Computed values

## C₁₆H₁₄F₃NO₃ (P1̄, #2)
r²SCAN+rVV10 results
energy above hull: 324 meV/atom
cohesive energy: 4.96 eV/atom
density: 1.59 g/cm³

## Ru2VGa (Fm-3m)
DFT (r2SCAN) results
interband ε2 (3 eV): 39
interband ε2 (5 eV): 9.9

## Ga6 Ho1 (P4/nbm, #125)
DFT (r2SCAN) results
width of hyperbolic range: 0.00 eV
mean interband ε2 from 800 to 2500 nm: 42

## ScHf5Fe6 (Immm)
DFT (r2SCAN) results
resistivity times mean free path along worst axis: 24.6 ×10⁻¹⁶ Ω m²

## Na3RuO4 (C2/m)
DFT (r2SCAN) results
bulk over shear modulus: 1.55
longitudinal sound speed: 5.80 km/s
transverse sound speed: 3.42 km/s
mean sound speed: 3.79 km/s
Debye temperature: 497 K
minimum lattice thermal conductivity: 1.4 W/(m K)

## Cs2 F1 Rb1 Se1 (P4/mmm, #123)
r²SCAN+rVV10 results
mean electron effective mass: 0.33 m_e

## Ac3 Ce2 N6 U1 (C2/m, #12)
DFT (r2SCAN) results
states at the Fermi level: 0.30 per eV per atom

## Ba2BiAlO6 (Fm-3m)
DFT (r2SCAN) results
volume: 13.4 Å³/atom